monoclinic IrLiRb2I4Br2 [C2/m] | r2SCAN | formation energy per atom: -1.26 eV atom⁻¹
BaLaSi2 [Cmcm] | HSE06 | formation energy per atom: -0.66 eV atom⁻¹
orthorhombic Ag2LiPd3Sc6 [Immm] | HSE06 | formation energy per atom: -0.61 eV atom⁻¹
trigonal GaB2NSb2 [P3m1] | r2SCAN | formation energy per atom: 0.15 eV atom⁻¹